crystal, space group, system, theory, remark, calculated band gap [eV]
MgLaLuSiO6, R3, -, DD-r²SCANH, -, 7.94
CsRbOsO2F4, Cm, +1.5% biaxial strain in the (001) plane, DFT (PBEsol), -, 1.20
cubic FeNi4Pd, F-43m, -, vdW-DF-cx, -, 0.00
monoclinic Cl3Sn, C2/m, pressure: 2 GPa, rVV10, "doubtful: the cells may differ in a second way, such as a distortion that only some of them made, so their differences needn't come from the stated change", 1.90
rhombohedral KNbO3, R3m, -, HSE06 hybrid DFT, -, 3.63
K3P, P6/mmm, -, WC, -, 0.00
orthorhombic Al2Ga3P3Sb2, Imm2, ε_biax = -3% in the (001) plane, rev-vdW-DF2, doubtful: the gap is so narrow that the bands may be crossed or inverted, 0.02
tetragonal As4Ge2HgMg, I-4, +2.4% uniaxial deformation along [001], DFT (PBEsol), -, 0.00
tetragonal AgPd5Si, P4/mmm, -, HSE06 hybrid DFT, -, 0.00
orthorhombic BiSbSr2Zn, Pmmn, -, M06-SX, -, 0.33
tetragonal Ag2KPSe4, I-42m, at the lattice parameters of KAg2PS4, vdW-DF3-opt1, -, 0.72
AgSnF6, P-1, +3% biaxial strain in the (001) plane, PBEsol+D3(BJ), -, 0.00
orthorhombic Cd2MgSSe2, Cmc21, -, HSE06 hybrid DFT, -, 2.41
orthorhombic HfO8SiSn2, Imm2, -, HSE06 hybrid DFT, -, 3.85
hexagonal AgKTe, P63/mmc, -, DFT-LDA, -, 0.24
hexagonal LiNaSe2, P-6m2, -, HSE06 hybrid DFT, doubtful, 0.56